Pb2STe (C2/m) | LDA | energy relative to the P4/mmm phase -60.14 meV per atom